Calculated properties

| Formula | Space group | Functional | Result |
|---|---|---|---|
| Cs2MoBr4Cl2 | C2/m | r²SCAN+U+rVV10 | electron band mass 3.90 m₀ |
| Ni6GeTe2 | I4mm | r2SCAN | net magnetization 0.023 T; spin polarization of the density of states at the Fermi level 6 % |
| Ba2Y2CuPtO8 | Pnma | r²SCAN+U | Pt 5d orbital occupancy per atom 7.7; occupied Pt 5d band center relative to the valence band maximum -3.68 eV; O 2p orbital occupancy per atom 5.1; occupied O 2p band center relative to the valence band maximum -2.72 eV |
| Ba2N2Te | C2/m | r²SCAN+rVV10 | electron band mass 0.54 m₀ |
| Cu6MnTaSe8 | F-43m | r²SCAN shifted to the HSE06 gap | n(0) 3.21; electronic part of the relative permittivity (εel) 10.3; n at 589 nm 2.81; optical absorption edge at 1 μm⁻¹ (direct transitions only) 0.78 eV; theoretical onset energy in excess of the band gap Eg 0.20 eV; optical absorption edge at 10 μm⁻¹ (direct transitions only) 1.17 eV |
| MnTi4S8 | C2/m | r2SCAN | EFG Vzz (Mn) -2.35 ×10²¹ V/m²; (Vxx − Vyy)/Vzz at the Mn site 0.08; magnitude of the Mn quadrupole coupling constant 18.8 MHz; highest nuclear quadrupole resonance frequency of manganese 5.62 MHz |
| ordered PbI0.75Br1.25 | P3m1 | r²SCAN+rVV10 | electron DOS mass mde 0.70 m₀; Nc at 300 K 1.5e+19 cm^-3; energy offset of the second conduction band from the first 0.29 eV; effective mass of a hole (m*h) 4.8 m₀; density-of-states mass md* for holes 2.9 m₀; effective density of states for holes at T = 300 K 1.3e+20 cm^-3 |
| Ba2ZnGa3 | Fmmm | r2SCAN | product of resistivity and electron mean free path along the least favourable axis 87.5 ×10⁻¹⁶ Ω m² |
| Sc2Mo4Al3C3 | Cmcm | r2SCAN | modulus of elasticity in shear 101 GPa; elastic modulus 252 GPa; transverse contraction ratio 0.25; ρ 5.77 g/cc; bulk modulus 168 GPa; universal elastic anisotropy (AU) 0.06 |
| ordered Ti2CSe0.5S0.5 | P-6m2 | r2SCAN | color coordinate L* 71; CIELAB a* (+ red, − green) 3; CIELAB b* (+ yellow, − blue) 10; metric chroma C*ab 11 |
| MoNi4Rh | F-43m | r2SCAN | intensity reflection coefficient at 450 nm 64 %; intensity reflection coefficient at 550 nm 73 %; intensity reflection coefficient at 633 nm 74 %; intensity reflection coefficient at 650 nm 73 % |
| InBF4 | Pmn2_1 | r2SCAN | avg. Bader charge (In) 0.98 e; avg. Bader charge (B) 2.52 e; avg. Bader charge (F) -0.87 e |